Calculated properties

Q: What does DFT (r2SCAN) give for Cu3O in I-4m2?
A: The shear modulus is 19 GPa and the Young's modulus is 53 GPa.

Task: estimate the DFT (r2SCAN) result for monoclinic Pd$_{11}$Ag$_{24}$I in Cm.
Answer: bulk modulus B$_{0}$ 116 GPa

Q: What does DFT (r2SCAN) give for rhombohedral Ti$_{4}$Ta$_{3}$Hg$_{2}$B$_{12}$ in R$\bar{3}$m?
A: The volume per atom is 10.3 A^3/atom.

Q: What does DFT (r2SCAN) give for orthorhombic Mo$_{3}$C$_{2}$ in Pnma?
A: The calculated density is 9.23 g cm⁻³, the decomposition energy (negative if stable) is 128 meV/atom, the E$_{coh}$ is 6.44 eV per atom and the DOS(E$_{F}$) is 0.45 per eV per atom.

Task: estimate the DFT (r2SCAN) result for rhombohedral TlBa$_{2}$ReO$_{6}$ in R$\bar{3}$.
Answer: volume per atom 16.9 A^3/atom

Task: estimate the r2SCAN+U+rVV10 result for monoclinic vanadium(IV) fluoride in P2$_{1}$/c.
Answer: barrier height for layer gliding 10.27 meV/Å² and interlayer sliding barrier (at the harder gap if there are two) 10.27 meV/Å²

Task: estimate the DFT (r2SCAN) result for Ba25SnF54 in P1.
Answer: volume per atom 20.0 A^3/atom

Q: What does DFT (r2SCAN) give for the (010) surface of SrTi2N3 in Immm (remark: on (010), N next to Sr, H to N)?
A: The r²SCAN co-adsorption energy of adjacent NH$_{3}$ fragments is -0.59 eV.

Task: estimate the DFT (r2SCAN) result for orthorhombic ZrMnAl in Imma.
Answer: bulk modulus B$_{0}$ 90 GPa

Q: What does RPBE give for the (001) facet of tetragonal Mn$_{3}$FeCo$_{4}$Sb$_{2}$ in I4/mmm (slab: large)?
A: The DFT-RPBE adsorption energy E$_{ads}$ of H is 0.45 eV, the CO adsorption energy using the revised PBE functional of Hammer, Hansen and Nørskov is -0.51 eV and the H adsorption energy minus CO adsorption energy (RPBE) is 0.96 eV.

Task: estimate the DFT (r2SCAN) result for cubic Ba$_{2}$ScReO$_{6}$ in Fm$\bar{3}$m.
Answer: volume per atom 13.6 A^3/atom

Task: estimate the DFT (r2SCAN) result for La6Ir3O in Cmc21.
Answer: net magnetization 0.00 Bohr magnetons per atom

Task: estimate the r2SCAN+rVV10 result for CsCuTe in P213.
Answer: decomposition energy (negative if stable) 79 meV/atom

Task: estimate the DFT (r2SCAN) result for tetragonal Lu$_{2}$Zn$_{6}$Th$_{2}$O$_{6}$S$_{7}$ in P$\bar{4}$m2.
Answer: net magnetization 0.00 Bohr magnetons per atom

Q: What does DFT (r2SCAN) give for the (11-2) surface of Bi14WO24 in P1?
A: The surface energy is 0.25 J/m².

Q: What does DFT (r2SCAN) give for tetragonal Cu$_{2}$AuBe$_{2}$ in I4/mmm?
A: The volume per atom is 11.2 A^3/atom.

Task: estimate the DFT (r2SCAN) result for triclinic Hf$_{2}$Nb$_{5}$C$_{5}$ in P$\bar{1}$.
Answer: net magnetization 0.00 Bohr magnetons per atom

Task: estimate the DFT (r2SCAN) result for Ac4Be3O9 in R3.
Answer: bulk modulus B$_{0}$ 119 GPa

Q: What does DFT (r2SCAN) give for orthorhombic W$_{4}$SiB$_{4}$ in Immm?
A: The enthalpy of formation is -0.24 eV per atom.

Q: What does DFT (r2SCAN) give for tetragonal Ba$_{2}$LaSc$_{2}$O$_{6}$ in I4/mmm?
A: The calculated density is 5.66 g cm⁻³, the decomposition energy (negative if stable) is 23 meV/atom, the E$_{coh}$ is 6.41 eV per atom and the DOS(E$_{F}$) is 0.19 per eV per atom.

Task: estimate the DFT (r2SCAN) result for Rh2GeAs in Pmn21.
Answer: net magnetization 0.00 Bohr magnetons per atom

Task: estimate the r2SCAN+U result for tetragonal Sr$_{2}$NiNbO$_{6}$ in I4/m.
Answer: volume per atom 12.1 A^3/atom

Task: estimate the DFT (r2SCAN) result for monoclinic ZrTiNbN$_{4}$ in P2/m.
Answer: bulk modulus B$_{0}$ 211 GPa

Q: What does DFT (r2SCAN) give for rhombohedral MgPtAl$_{2}$O$_{6}$ in R3?
A: The bulk modulus B$_{0}$ is 222 GPa.